* ZrTi2Te4 in C2/m: PET-MAD-S 1.6 (machine-learned potential) formation enthalpy -0.9 eV/atom
* Sr2TeSeV4O16 in C2/m: PET-OMat-S (machine-learned potential) highest Γ-point phonon frequency of the simulation cell 939.8 cm-1
* Zr2PdH2 in I4/mmm, (100) facet, 6.3 Å thin film: HSE06 theoretical electronic band gap 0.0 eV
* Cr2PdTe6 in P-31m, nanosheet, 2L: PBEsol+DMFT maximum PM-phase persistent d-shell moment 3.186 μB, largest instantaneous d-shell moment m_inst 3.431 μB
* AuCu6Ga in P-6m2, neutral Cu-site vacancy (site 1 of 2), 24-site supercell, all Δμ = 0 relative to the elemental phases: PBEsol formation energy 1.0 eV
* germanium monosulfide (GeS) in Amm2, substitutional Sb impurity at the Ge site (4-fold site), site fraction 1/12: LDA average DOS within approximately ±0.4 eV of the Fermi level 0.161 states/eV per atom
* HfAg4Zn5 in P4/mmm, (110) facet, 4.3 Å thin film: HSE06 theoretical electronic band gap 0.0 eV
* Pd3Ni3Ge2Si in P-62m, (10-10) facet, 16.1 Å thin film: r2SCAN+rVV10 (remark: doubtful: it includes the strain energy of another functional's geometry) surface energy per unit area 1.9 J/m^2